{"formula": "AlBa2BrO3", "sg": "P4/nmm, No. 129", "xc": "DFT-HSE06", "calculated Eg^dir [eV]": 4.968, "orientationally averaged effective hole mass (harmonic average) [m0]": 1.517}